Simulation summary

[GGA-PBE] B₃Al₃P₅As (Pmm2, No. 25) (remark: doubtful): electron effective mass = 0.42 electron masses
[PW91] ordered Ga₀.₇₅Al₀.₂₅P (Amm2, No. 38), (001) in-plane biaxial strain of -1%: electron effective mass = 0.27 electron masses
[RPBE] Ge₈S₂Se₃Te₃ (Pmm2, No. 25): electron effective mass = 0.20 electron masses
[r²SCAN] Hf₂SrBaO₆ (Fm3̄m, No. 225), fixed BaSrTi₂O₆ cell: electron effective mass = 0.43 electron masses
[GGA-PBEsol] ordered Zr₀.₅Ti₀.₅O₂ (P4̄m2, No. 115), P = 4 GPa (remark: doubtful): electron effective mass = 1.02 electron masses
[GGA-PBEsol] PbMgO₂ (Amm2, No. 38), (010) in-plane biaxial strain of -0.5%: electron effective mass = 0.41 electron masses
[GGA-PBEsol] MnCd₂Te₃ (Cm, No. 8), uniaxially strained by +2% along [010]: electron effective mass = 0.13 electron masses
[GGA-PBEsol] SnSrO₃ (Imma, No. 74): electron effective mass = 0.35 electron masses